DFT results

SnSSe (P3m1, no. 156) (under biaxial strain of +1.6% in the (0001) plane) was studied in PBEsol+D3, where its harmonic average of the effective mass of holes over crystal directions equals 0.782 mₑ.
GeSi2O6 (C2, no. 5) was studied in PBEsol (remark: doubtful), where its harmonic average of the effective mass of holes over crystal directions equals 3.361 mₑ.
Within PBEsol, Pb3HfTi2O9 (lead hafnium titanium oxide) (Cmmm, no. 65) (pressure: 4 GPa) is found to have a harmonic average of the effective mass of holes over crystal directions of 0.434 mₑ.
Ag3Cu5O4 (Cm) (+1.6% uniaxial strain along [001], other dimensions held) was studied in PBEsol (remark: doubtful: the gap is so narrow that the bands may be inverted), where its harmonic average of the effective mass of holes over crystal directions equals 0.525 mₑ.
Within r2SCAN, RbScHf2O6 (rubidium scandium hafnium oxide) (Amm2, no. 38) is found to have a harmonic average of the effective mass of holes over crystal directions of 1.773 mₑ.
Within PBE, Ta3NbO10 (tantalum niobium oxide) (Pm, no. 6) (pressure: 15 GPa) is found to have a harmonic average of the effective mass of holes over crystal directions of 1.829 mₑ.
Within PBE+U, Mn2ZrTiO6 (R3) (remark: doubtful) is found to have a harmonic average of the effective mass of holes over crystal directions of 2.898 mₑ.
Mg3Zn4O7 (magnesium zinc oxide) (R3m, no. 160) (R3m ordered phase, 29% dissimilar pairs) was studied in PBEsol, where its harmonic average of the effective mass of holes over crystal directions equals 0.819 mₑ.
ZrSiN2O (Cc) was studied in optB88-vdW (remark: doubtful), where its harmonic average of the effective mass of holes over crystal directions equals 1.832 mₑ.
LuTaO4 (P-4m2) was studied in r2SCAN, where its harmonic average of the effective mass of holes over crystal directions equals 1.470 mₑ.
Within mBJ, LuYSi2O7 (C2/m, no. 12) is found to have a harmonic average of the effective mass of holes over crystal directions of 4.059 mₑ.
Within PBEsol, magnesium chromate (Cmcm, no. 63) is found to have a harmonic average of the effective mass of holes over crystal directions of 2.001 mₑ.
Ga2In2SSe3 (P3m1, no. 156) was studied in PBE+D3(BJ), where its harmonic average of the effective mass of holes over crystal directions equals 0.193 mₑ, its G_VRH equals 16.55 GPa, its VRH Young's modulus equals 41.73 GPa, its elastic stiffness c11 equals 77.63 GPa and its elastic stiffness c12 equals 22.76 GPa.
CaReH9 (calcium rhenium hydride) (P6_3/mmc, no. 194) was studied in PBEsol, where its harmonic average of the effective mass of holes over crystal directions equals 0.514 mₑ.
Within rSCAN, monoclinic wolframite scandium niobate (under biaxial strain of -1% in the (001) plane) (remark: doubtful) is found to have a harmonic average of the effective mass of holes over crystal directions of 1.285 mₑ.
Within PBEsol, BaPbTi2O6 (barium lead titanium oxide) (I4mm, no. 107) is found to have a harmonic average of the effective mass of holes over crystal directions of 0.866 mₑ.
HfPN3 (Amm2, no. 38) was studied in vdW-DF-cx (remark: doubtful), where its harmonic average of the effective mass of holes over crystal directions equals 0.854 mₑ.
Within PBEsol, orthorhombic perovskite GaYO3 is found to have a harmonic average of the effective mass of holes over crystal directions of 1.131 mₑ, a G_VRH of 86.64 GPa, a VRH Young's modulus of 225.9 GPa, a polycrystalline Poisson's ratio ν (Hill average) of 0.304 and a longitudinal wave velocity of the polycrystalline aggregate of 7.000 km s⁻¹.
Within PBE, norsethite MgBaC2O6 (R-3m, no. 166) ((10-10) biaxial strain, ε∥ = +2.25%, ε⊥ = 0) is found to have a harmonic average of the effective mass of holes over crystal directions of 1.943 mₑ, an elastic strain energy of 5.428 meV per atom and a mean in-plane stress (negative in compression) of 3.281 GPa.
BaAl2HfO6 (barium aluminum hafnium oxide) (R3, no. 146) was studied in PBE, where its harmonic average of the effective mass of holes over crystal directions equals 1.308 mₑ.
Within r2SCAN, gadolinium oxytelluride (I4/mmm, no. 139) is found to have a harmonic average of the effective mass of holes over crystal directions of 0.436 mₑ and a maximum local spin moment of 6.754 μB.
Within PBE, Ca2BiTaO6 (I4/m) is found to have a harmonic average of the effective mass of holes over crystal directions of 0.521 mₑ.
Within PBEsol, SiGe (R3m) (-0.5% biaxial strain in the (11-20) plane) is found to have a harmonic average of the effective mass of holes over crystal directions of 0.128 mₑ, an elastic strain energy of 0.616 meV per atom and a mean in-plane stress (negative in compression) of -0.931 GPa.
ReO3-type aluminum fluoride was studied in PBEsol (remark: doubtful), where its harmonic average of the effective mass of holes over crystal directions equals 2.234 mₑ.
Within LDA, BeMg3Hg3S7 (beryllium magnesium mercury sulfide) (R3m, no. 160) (under biaxial strain of +1% in the (0001) plane) is found to have a harmonic average of the effective mass of holes over crystal directions of 0.301 mₑ, an elastic strain energy of 1.193 meV per atom and a mean in-plane stress (negative in compression) of 0.914 GPa.
HgPNI2 (Amm2, no. 38) was studied in GLLB-SC, where its harmonic average of the effective mass of holes over crystal directions equals 0.757 mₑ.
Within RPBE, MgBaF2Cl2 (Cm, no. 8) (remark: doubtful) is found to have a harmonic average of the effective mass of holes over crystal directions of 1.764 mₑ.
Within MS2, InK2BO4 (F-43m, no. 216) (remark: doubtful) is found to have a harmonic average of the effective mass of holes over crystal directions of 3.581 mₑ.
Li3SbTe3S (R3m, no. 160) was studied in PBE, where its harmonic average of the effective mass of holes over crystal directions equals 1.002 mₑ, its G_VRH equals 3.62 GPa, its VRH Young's modulus equals 9.01 GPa, its elastic stiffness c11 equals 9.83 GPa and its elastic stiffness c12 equals 2.98 GPa.
Within PBEsol, La2YLuO6 (lanthanum yttrium lutetium oxide) (P3m1, no. 156) ((0001) biaxial strain, ε∥ = -2.25%, ε⊥ = 0) (remark: doubtful) is found to have a harmonic average of the effective mass of holes over crystal directions of 2.241 mₑ.
CdZn3O4 (P-43m) was studied in PBE, where its harmonic average of the effective mass of holes over crystal directions equals 0.261 mₑ.
GeSi3 (P2/m, no. 10) (+1% uniaxial deformation along [100]) was studied in PBE (remark: doubtful: the gap is so narrow that the bands may be inverted), where its harmonic average of the effective mass of holes over crystal directions equals 0.200 mₑ.